First-principles data

formula	case	functional	remark	result
vapor-phase conversion of SiHCl3 and Zn(C2H5)2 into SiHCl2CH2CH3 and Zn(C2H5)Cl by exchange of ligands	-	r²SCAN-D4//ωB97X-D3(BJ)	not checked against measurements	enthalpy of reaction at 298 K -89.9 kJ mol⁻¹
gas-phase reaction Y(NEtMe)3 → Y(NHMe)(NEtMe)2 + C2H4	-	r²SCAN-D4//PBE0-D3(BJ)	not checked against measurements	reaction enthalpy at 298 K 91.1 kJ mol⁻¹
gas-phase reaction BHCl2 → BCl + HCl	-	rev-vdW-DF2//PBE0-D3(BJ)	not checked against measurements	reaction enthalpy at 298 K 350.5 kJ mol⁻¹
gas-phase reaction Al(CH3CH(CH3)O)(CH3)2 → Al(CH3CH(CH3)O)(CH3) + CH3	-	optB88-vdW//PBE0-D3(BJ)	not checked against measurements	reaction enthalpy at 298 K 324.4 kJ mol⁻¹
gas-phase reaction Sc(NEtMe)3 → Sc(NHMe)(NEtMe)2 + C2H4	-	ωB97M-V//PBE0-D3(BJ)	not checked against measurements	reaction enthalpy at 298 K 81.1 kJ mol⁻¹; reaction Gibbs free energy at 298 K and 1 bar 29 kJ mol⁻¹; reaction Gibbs free energy at 500 K and 1 bar -8 kJ mol⁻¹; reaction Gibbs free energy at 700 K and 1 bar -44 kJ mol⁻¹
gas-phase reaction TiCl3(NEtMe) → TiHCl3 + MeN=CHMe	-	CCSD(T)//PBE0-D3(BJ)	not checked against measurements	reaction enthalpy at 298 K 226.8 kJ mol⁻¹
gas-phase reaction Ga(NEtMe) → Ga(NHMe) + C2H4	-	ωB97M-V//PBE0-D3(BJ)	not checked against measurements	reaction enthalpy at 298 K 80.8 kJ mol⁻¹; reaction Gibbs free energy at 298 K and 1 bar 32 kJ mol⁻¹; reaction Gibbs free energy at 500 K and 1 bar -2 kJ mol⁻¹; reaction Gibbs free energy at 700 K and 1 bar -35 kJ mol⁻¹
gas-phase reaction Pb(NEt2)2 → PbH(NEt2) + EtN=CHMe	-	ωB97M(2)//PBE0-D3(BJ)	not checked against measurements	reaction enthalpy at 298 K 85.4 kJ mol⁻¹
gas-phase reaction WO2Cl → WO2 + Cl	-	r²SCAN+rVV10//PBE0-D3(BJ)	-	reaction enthalpy at 298 K 479.7 kJ mol⁻¹
gas-phase reaction of RhCl(PF3)2 with HCl giving the oxidative-addition product RhHCl2(PF3)2	-	r²SCAN-D4//ωB97X-D3(BJ)	the same calculation in ωB97M-V missed its lab check on transition metals' reaction enthalpies	enthalpy of reaction at 298 K -79.5 kJ mol⁻¹
gas-phase reaction Rh(acac)3 + H2 → RhH(acac)2 + Hacac	acac: acetylacetonato	ωB97M-V//PBE0-D3(BJ)	not checked against measurements	reaction enthalpy at 298 K 58.9 kJ mol⁻¹; reaction Gibbs free energy at 298 K and 1 bar 29 kJ mol⁻¹; reaction Gibbs free energy at 500 K and 1 bar 7 kJ mol⁻¹; reaction Gibbs free energy at 700 K and 1 bar -14 kJ mol⁻¹
gas-phase reaction SnH3(OEt) → SnH4 + MeCHO	-	ωB97M(2)//PBE0-D3(BJ)	not checked against measurements	reaction enthalpy at 298 K 75.6 kJ mol⁻¹
gas-phase reaction RuCp(allyl)(CO) + H2 → Ru(allyl)H(CO) + CpH	-	r²SCAN-D4//PBE0-D3(BJ)	not checked against measurements	reaction enthalpy at 298 K 231.7 kJ mol⁻¹
gas-phase reaction CH3CH(CH3)CHC(CH3)CH3 → CH3C(CH3)CC(CH3)CH3 + H2	-	RPBE//PBE0-D3(BJ)	not checked against measurements	reaction enthalpy at 298 K 120.9 kJ mol⁻¹
the gas-phase protolysis Ni(acac)2 + N2H4 → Ni(NH2NH)(acac) + Hacac	Hacac: acetylacetone (enol), acac: acetylacetonate	ωB97M-V//ωB97X-D3(BJ) (ωB97X-V for some structures)	this method missed its lab check on transition metals' reaction enthalpies; a ground state's spin is unsure	enthalpy of reaction at 298 K 76.8 kJ mol⁻¹; molar Gibbs energy change on reaction at 100 °C and a pressure of 1 bar 77.5 kJ mol⁻¹; molar Gibbs energy change on reaction at 200 °C and a pressure of 1 bar 76.9 kJ mol⁻¹; molar Gibbs energy change on reaction at 300 °C and a pressure of 1 bar 76.3 kJ mol⁻¹; molar Gibbs energy change on reaction at 400 °C and a pressure of 1 bar 75.6 kJ mol⁻¹
addition reaction Ta((CH3)3CN)(N(CH3)2)3(g) + H2O(g) → Ta((CH3)3CNH)(N(CH3)2)3(OH)(g)	-	r²SCAN-D4//ωB97X-D3(BJ)	not checked against measurements	enthalpy of reaction at 298 K -98.2 kJ mol⁻¹